Compound & Space group & Functional & Remark & net magnetization [μB/atom] \\
\hline
Ti$_{15}$IrO$_{32}$ & C2 & r²SCAN+U & the magnetic order is undecided & 0.02 \\